[LAK on r2SCAN geometries] non-crystalline Ga-Zn oxide of metal composition Ga:Zn = 1:1, Ga atom (bonded to 5 O; to 4 O without the defect; 2.49 Å from the defect) at interstitial H (charge +1; as a hydroxyl; nearest metals Zn at 2.5 Å, Ga at 2.5 Å, Ga at 2.5 Å, Ga at 2.6 Å and Zn at 2.8 Å) (remark: such values missed their lab check; a learned potential made the glass; includes a lasting rearrangement of the glass): quadrupole interaction constant C_Q of the ⁷¹Ga nucleus = 24.1 MHz
[LAK on r2SCAN geometries] non-crystalline Ga-Zn oxide of metal composition Ga:Zn = 1:2, Ga atom (with a share of the trapped electrons; neighbours O at 1.87, 1.89 and 1.99 Å; nearest metal Zn at 2.40 Å; 1.77 Å from the defect) at an O vacancy with one H 3.8 Å away (charge -1; as H on metal; the missing O was bonded to 2 Ga and 1 Zn; the metals nearest to the vacant site are Zn at 1.7 Å, Ga at 1.8 Å, Zn at 2.1 Å, Zn at 2.4 Å and Zn at 2.8 Å) (remark: such values missed their lab check; a learned potential made the glass; metals trap two of the electrons, and in HSE06 such forms are almost never as stable as charge +1): quadrupole interaction constant C_Q of the ⁷¹Ga nucleus = -28.9 MHz, electric-field-gradient (EFG) asymmetry η = 0.64